DFT results

ZrSSe (Se-Zr-S from the bottom) on ZrSe2 bilayer as its top layer slides from the AbC AcB into the AbC BaC stacking, registry given bottom first, anions in caps, strained to a shared lattice constant a by HSE06-D3(BJ) on r²SCAN+rVV10 geometries (remark: not checked against measurements) -> change in the electrostatic potential step (top vacuum minus bottom vacuum) -120.2 mV, switchable vertical polarization in 2D (half the absolute difference in areal dipole density between the two states) 0.532 pC/m
clean RuAl(110) surface, ordered monolayer of the carboxylic acid C8H8O2 (R-COOH → RCOO* + ½ H2, R = benzyl), packing density 3.99 molecules/nm², 2 per supercell by optB88-vdW on rev-vdW-DF2 geometries (remark: this kind of calculation missed its lab check; r2SCAN+rVV10's magnetism here may be an artefact; such changes were mostly too negative; noisy by about 0.05 eV) -> ΔΦ -1.14 eV
elementary step MoO2Br2* + Al* ⟶ MoO2Br* + AlBr* on Al-precovered Mo(110) at 14.3 Al per nm², cell cross-section 1.12 nm^2 by rev-vdW-DF2 (remark: this method missed its lab check on clean surfaces' barriers) -> transition-state destabilisation relative to the clean surface, both energies referenced to the gas (positive = less stable) 1.83 eV
tungsten film strained to the in-plane lattice constant of bare cubic TaN(100), 1 ML coverage by r²SCAN+rVV10 (remark: depends on the slab's thickness, as the crystal is unstable; includes a change of the substrate itself; a soft, vacancy-free slab, unlike the real crystal) -> net Bader charge per atom of the first layer 0.05 e, magnitude of the Hirshfeld spin population N↑ − N↓ per atom in the top layer 0.00 μ_B, d-band center (εd) of the topmost layer relative to EF 0.20 eV